Calculated properties

r2SCAN run on zinc-blende GaP, Hf interstitial migration, path: the lowest for long-range travel, charge +4 (remark: not checked against measurements) finished: lowest eigenvalue of the saddle-point elastic dipole tensor relative to the orientation-averaged ground state (positive for lattice expansion) = -7.7 eV, intermediate principal value of the saddle-point elastic dipole tensor relative to the orientation-averaged ground state (positive = expansive) = 5.2 eV, largest principal value of the saddle-point elastic dipole tensor relative to the orientationally averaged ground-state dipole tensor (positive for lattice expansion) = 5.2 eV
PBEsol run on Ag (Fm-3m), diffusion of Ag-site Sn via Ag vacancies, path: the lowest for long-range travel (remark: a rival form or path lies close; this method missed its lab check) finished: lowest eigenvalue of the saddle-point elastic dipole tensor relative to the orientation-averaged ground state (positive for lattice expansion) = -0.2 eV, intermediate principal value of the saddle-point elastic dipole tensor relative to the orientation-averaged ground state (positive = expansive) = 0.7 eV, largest principal value of the saddle-point elastic dipole tensor relative to the orientationally averaged ground-state dipole tensor (positive for lattice expansion) = 6.1 eV
HSE06 run on argutite (GeO2), Fe interstitial migration, path: the lowest for long-range travel along one line, charge +2 (remark: a change of spin could lower the barrier; the supercell may bias an open shell's anisotropy; not checked against measurements) finished: lowest eigenvalue of the saddle-point elastic dipole tensor relative to the orientation-averaged ground state (positive for lattice expansion) = 2.3 eV, intermediate principal value of the saddle-point elastic dipole tensor relative to the orientation-averaged ground state (positive = expansive) = 6.8 eV, largest principal value of the saddle-point elastic dipole tensor relative to the orientationally averaged ground-state dipole tensor (positive for lattice expansion) = 6.8 eV
r2SCAN run on wurtzite ZnO (P63mc), Br migration by the interstitial mechanism, path: the lowest for long-range travel, charge -1 (remark: a rival form or path lies close; not checked against measurements) finished: lowest eigenvalue of the saddle-point elastic dipole tensor relative to the orientation-averaged ground state (positive for lattice expansion) = -9.1 eV, intermediate principal value of the saddle-point elastic dipole tensor relative to the orientation-averaged ground state (positive = expansive) = -5.3 eV, largest principal value of the saddle-point elastic dipole tensor relative to the orientationally averaged ground-state dipole tensor (positive for lattice expansion) = -0.9 eV
PBEsol run on α-BeO, Cr interstitial migration, path: the lowest for long-range travel, charge 0 (remark: the supercell may bias an open shell's anisotropy; not checked against measurements) finished: lowest eigenvalue of the saddle-point elastic dipole tensor relative to the orientation-averaged ground state (positive for lattice expansion) = -10.2 eV, intermediate principal value of the saddle-point elastic dipole tensor relative to the orientation-averaged ground state (positive = expansive) = -0.2 eV, largest principal value of the saddle-point elastic dipole tensor relative to the orientationally averaged ground-state dipole tensor (positive for lattice expansion) = 18.6 eV
PBEsol run on cubic Sc2O3, diffusion of Sc-site Mg via Sc vacancies, path: the lowest for long-range travel, charge -4 (remark: the pair may not be bound; a rival form or path lies close; not checked against measurements) finished: lowest eigenvalue of the saddle-point elastic dipole tensor relative to the orientation-averaged ground state (positive for lattice expansion) = -4.1 eV, intermediate principal value of the saddle-point elastic dipole tensor relative to the orientation-averaged ground state (positive = expansive) = 3.8 eV, largest principal value of the saddle-point elastic dipole tensor relative to the orientationally averaged ground-state dipole tensor (positive for lattice expansion) = 11.1 eV
r2SCAN run on cubic BN, Co interstitial migration, path: the lowest for long-range travel, charge +1 (remark: a rival form or path lies close; not checked against measurements) finished: lowest eigenvalue of the saddle-point elastic dipole tensor relative to the orientation-averaged ground state (positive for lattice expansion) = -16.4 eV, intermediate principal value of the saddle-point elastic dipole tensor relative to the orientation-averaged ground state (positive = expansive) = 8.2 eV, largest principal value of the saddle-point elastic dipole tensor relative to the orientationally averaged ground-state dipole tensor (positive for lattice expansion) = 18.8 eV
HSE06 run on hafnon (HfSiO4), Ru interstitial migration, path: the lowest for long-range travel along one line, charge +1 (remark: a change of spin could lower the barrier; the supercell may bias an open shell's anisotropy; not checked against measurements) finished: lowest eigenvalue of the saddle-point elastic dipole tensor relative to the orientation-averaged ground state (positive for lattice expansion) = -1.9 eV, intermediate principal value of the saddle-point elastic dipole tensor relative to the orientation-averaged ground state (positive = expansive) = 4.0 eV, largest principal value of the saddle-point elastic dipole tensor relative to the orientationally averaged ground-state dipole tensor (positive for lattice expansion) = 5.0 eV
PBEsol run on θ-Al2O3, He interstitial migration, path: the lowest for long-range travel along one line, charge 0 (remark: not checked against measurements) finished: lowest eigenvalue of the saddle-point elastic dipole tensor relative to the orientation-averaged ground state (positive for lattice expansion) = -1.2 eV, intermediate principal value of the saddle-point elastic dipole tensor relative to the orientation-averaged ground state (positive = expansive) = 0.2 eV, largest principal value of the saddle-point elastic dipole tensor relative to the orientationally averaged ground-state dipole tensor (positive for lattice expansion) = 9.0 eV
r2SCAN run on θ-TaN (P-6m2), diffusion of Ta-site vanadium via Ta vacancies, path: the lowest for long-range travel within one plane (remark: not checked against measurements) finished: lowest eigenvalue of the saddle-point elastic dipole tensor relative to the orientation-averaged ground state (positive for lattice expansion) = 0.6 eV, intermediate principal value of the saddle-point elastic dipole tensor relative to the orientation-averaged ground state (positive = expansive) = 2.7 eV, largest principal value of the saddle-point elastic dipole tensor relative to the orientationally averaged ground-state dipole tensor (positive for lattice expansion) = 17.8 eV
r2SCAN run on sphalerite (ZnS), Ga interstitial migration, path: the lowest for long-range travel, charge +3 (remark: a rival form or path lies close; not checked against measurements) finished: lowest eigenvalue of the saddle-point elastic dipole tensor relative to the orientation-averaged ground state (positive for lattice expansion) = -3.2 eV, intermediate principal value of the saddle-point elastic dipole tensor relative to the orientation-averaged ground state (positive = expansive) = 3.0 eV, largest principal value of the saddle-point elastic dipole tensor relative to the orientationally averaged ground-state dipole tensor (positive for lattice expansion) = 4.4 eV